Simulation summary

Task: estimate the r2SCAN result for ordered Zn0.25Cd0.75O2 in R-3 (remark: doubtful: it includes the strain energy of another functional's geometry).
Answer: energy of mixing from ZnO2 and CdO2 in the Pa-3 structure 18.15 meV/atom